DFT results

formula, space group, theory, formation energy [eV/atom]
NaLi2AsS4, I-42m, r2SCAN, -0.96
YOs3O9, P21/m, r2SCAN, -1.67
Ta2Ru3Pt2, C2/m, r2SCAN, -0.45
Sc2SnTe, I41/amd, r2SCAN+rVV10, -1.04
Cu2NiO2, C2/c, r2SCAN+U, -0.66
CsHg2PuCl8, P-1, r2SCAN+rVV10, -1.60
Mg5Pd2Pt, Pbam, r2SCAN, -0.62
ScAgAuIn, F-43m, r2SCAN, -0.53